Calculated properties

With DD-PBE0 on HSE06 geometries, we obtain for Al on Zr's site next to interstitial H in HfZrO4 (Pc) (polar orthorhombic phase, Hf and Zr in alternate (001) planes, charge -1, spin 1/2, about C1 symmetry, nucleus: Zr with 7 O at 2.09 to 2.48 Å, with the most spin) (remark: not checked against measurements; this charge is never the stable one) an e²qQ/h (⁹¹Zr) of 20.9 MHz.
Calculations on C on O's site next to C on O's site in monoclinic ZrO2 (P21/c) (charge +1, spin 1/2, on the O site with 3 Zr at a mean 2.09 Å and the O site with 3 Zr at a mean 2.09 Å, about C1 symmetry, nucleus: Zr with 5 O at 2.09 to 2.20 Å and 2 C at 2.24 to 2.33 Å, 2.33 Å from the atom with the most spin) with PBEsol on HSE06 geometries (remark: not checked against measurements) yield an e²qQ/h (⁹¹Zr) of 32.8 MHz.